Computed values

YCuO2 (space group No. 139); r2SCAN+U; net magnetic moment 0.0 μB/atom